Calculations on ZrGeSb(100) surface (P4/nmm) (7.6 Å slab) with DFT (PBE) (remark: doubtful: it includes the strain energy of another functional's geometry) yield an E$_{surf}$ of 1.28 J/m^2.

Calculations on the (010) surface of ZrTiSi4 (Amm2) (5.4 Å film) with DFT (PBEsol) yield an E$_{surf}$ of 2.23 J/m^2.

With DFT (PBEsol), we obtain for the (100) surface of CaFe2P2 (I4/mmm) (3.8 Å film) an E$_{surf}$ of 1.98 J/m^2.

Calculations on the (100) surface of Ni2CuSn (Ama2) (4.2 Å film) with DFT (PBE) yield an E$_{surf}$ of 1.41 J/m^2.

With PBE+D3(BJ), we obtain for CdMgSe$_2$(11$\bar{2}$0) surface (R3m) (6.5 Å slab) (remark: doubtful: it includes the strain energy of another functional's geometry) an E$_{surf}$ of 0.62 J/m^2.

With PET-OMAD-S (machine-learned potential), we obtain for a (10$\bar{1}$0) slab of LuTe (lutetium monotelluride) (P6$_3$/mmc) (10.4 Å slab) an E$_{surf}$ of 0.52 J/m^2.

Calculations on the (010) surface of Sn2Ge3SeTe4 (Cm) (8.5 Å film) with DFT (PBE) (remark: doubtful: it includes the strain energy of another functional's geometry) yield an E$_{surf}$ of 0.14 J/m^2.

With PBE+D3, we obtain for the (110) surface of GeSiO4 (C2221) (5.1 Å film) (remark: doubtful: it includes the strain energy of another functional's geometry) an E$_{surf}$ of 0.64 J/m^2.

Calculations on NbTi$_2$N$_3$(001) surface (Immm) (18.2 Å slab) with PET-OMat-S (machine-learned potential) yield an E$_{surf}$ of 2.36 J/m^2.

Calculations on Al$_4$Cu(001) surface (I4/m) (5.9 Å slab) with DFT (PBEsol) yield an E$_{surf}$ of 1.11 J/m^2.

Calculations on a (101) slab of CuO (copper monoxide) (P4$_2$/mmc) (7.7 Å slab) with DFT (PBEsol) (remark: doubtful: it includes the strain energy of another functional's geometry) yield an E$_{surf}$ of 0.81 J/m^2.

With DFT (PBEsol), we obtain for cubic zirconium(III) nitride(001) surface (9.2 Å slab) (remark: doubtful: it includes the strain energy of another functional's geometry) an E$_{surf}$ of 1.78 J/m^2.

With RPBE, we obtain for L1₀-ordered AuAg(101) surface (9.6 Å slab) an E$_{surf}$ of 0.78 J/m^2.

Calculations on PbSnSeTe(100) surface (P4/nmm) (4.4 Å slab) with MACE-MPA-0 (machine-learned potential) yield an E$_{surf}$ of 0.14 J/m^2.

Calculations on beta-PdBi$_2$(100) surface (6.7 Å slab) with PET-OMat-S (machine-learned potential) yield an E$_{surf}$ of 0.46 J/m^2.

Calculations on the (101) surface of RbFe2As2 (I4/mmm) (10.7 Å film) with DFT (PBEsol) yield an E$_{surf}$ of 0.98 J/m^2.

Calculations on zinc-blende aluminum monophosphide(110) surface (9.7 Å slab) with CHGNet 0.3.0 (machine-learned potential) yield an E$_{surf}$ of 0.53 J/m^2.

With DFT-LDA, we obtain for anti-CdI2-type dititanium monoxide(11$\bar{2}$0) surface (P$\bar{3}$m1) (4.5 Å slab) (remark: doubtful: it includes the strain energy of another functional's geometry) an E$_{surf}$ of 2.40 J/m^2.

With PET-OMAD-S (machine-learned potential), we obtain for Sc$_4$YN$_5$(100) surface (C2/m) (9.4 Å slab) an E$_{surf}$ of 2.96 J/m^2.

With DFT (PBE), we obtain for rutile tin(IV) oxide(100) surface (12.0 Å slab) an E$_{surf}$ of 1.08 J/m^2.

Calculations on wurtzite gallium monoarsenide(10$\bar{1}$0) surface (P6$_3$mc) (10.3 Å slab) with RPBE+D3 (remark: doubtful: it includes the strain energy of another functional's geometry) yield an E$_{surf}$ of 0.70 J/m^2. Experiment gives GaAs (F-43m) a surface energy of 0.76 J/m² ((110) face, fracture surface energy).

Calculations on AlPtCo$_2$(100) surface (I4/mmm) (9.1 Å slab) with EAM (force field) yield an E$_{surf}$ of 1.94 J/m^2.

With DFT (PBEsol), we obtain for B1 magnesium monoxide(110) surface (10.4 Å slab) an E$_{surf}$ of 2.36 J/m^2. In the lab, MgO (Fm-3m) shows a mean surface energy of 1 J/m² (298 K, in vacuum).

Calculations on the (110) surface of zinc-blende CdSe (F-43m) (6.6 Å film) with PET-OMat-S (machine-learned potential) yield an E$_{surf}$ of 0.29 J/m^2.